Simulation summary

(0001) face of bare cobalt, ordered monolayer of the amine C18H39N (R-NH2 → RNH2*, R = octadecyl), 5.44 molecules per nm², 2 per cell
functional: rev-vdW-DF2
remark: not checked against measurements; uncertain by about 0.2 μB
coating-induced spin moment change of the ferromagnetic slab: -0.2 μB per molecule